Simulation summary

W2N [P63/mmc], along: 0 0 1 by rev-vdW-DF2 -> ideal tensile strength 51.6 GPa, tensile strain at the peak stress 20 %